r²SCAN predicts that Co3Rh2 (space group Immm, #71) has a saturation magnetization of 1.49 T and a P(E_F) of -51 %.